Ba2Au3Sn4Bi [P-4m2] | r2SCAN | 44 component of the elastic stiffness tensor in Voigt notation: 11.2 GPa
Y2NbIr4Ga3 [P-4m2] | r2SCAN | 44 component of the elastic stiffness tensor in Voigt notation: 18.6 GPa
La2MnPd3Sn4 [P-4m2] | r2SCAN | 44 component of the elastic stiffness tensor in Voigt notation: 8.9 GPa
FeAuO [Cm] | r2SCAN | 22 component of the elastic stiffness tensor in Voigt notation: 114 GPa
Mn2NiSn3 [Cmmm] | r2SCAN | 11 component of the elastic stiffness tensor in Voigt notation: 119 GPa
Ni2RuIrAl4 [R-3m] | r2SCAN | 44 component of the elastic stiffness tensor in Voigt notation: 59.5 GPa | 14 component of the elastic stiffness tensor in Voigt notation: -47.0 GPa
ZnMnAlS4 [Imma] | r2SCAN | 66 component of the elastic stiffness tensor in Voigt notation: 5.9 GPa
Mo2NiIr [Pmm2] | r2SCAN | 44 component of the elastic stiffness tensor in Voigt notation: 139 GPa | 55 component of the elastic stiffness tensor in Voigt notation: 89.5 GPa | 66 component of the elastic stiffness tensor in Voigt notation: 131 GPa
Ba4RhAg2 [C2/m] | r2SCAN | 15 component of the elastic stiffness tensor in Voigt notation: -1.1 GPa | 25 component of the elastic stiffness tensor in Voigt notation: 0.1 GPa | 35 component of the elastic stiffness tensor in Voigt notation: -1.7 GPa
Ba8BiP4 [C2/m] | r2SCAN+rVV10 | 66 component of the elastic stiffness tensor in Voigt notation: 6.4 GPa
Hg2InBi5 [Cm] | r2SCAN+rVV10 | 46 component of the elastic stiffness tensor in Voigt notation: -0.5 GPa
SrCu2Ga2 [P4/nmm] | r2SCAN | 12 component of the elastic stiffness tensor in Voigt notation: 20.7 GPa | 44 component of the elastic stiffness tensor in Voigt notation: 19.0 GPa
La4IrAsTe2 [P2/m] | r2SCAN+rVV10 | 46 component of the elastic stiffness tensor in Voigt notation: -8.4 GPa
La2Zn4Ga3Ge [P-4m2] | r2SCAN | 44 component of the elastic stiffness tensor in Voigt notation: 31.6 GPa
Sr2NiCuN [P4/mmm] | r2SCAN | 33 component of the elastic stiffness tensor in Voigt notation: 169 GPa
MgCoMn3O8 [Cm] | r2SCAN+U | 46 component of the elastic stiffness tensor in Voigt notation: 22.4 GPa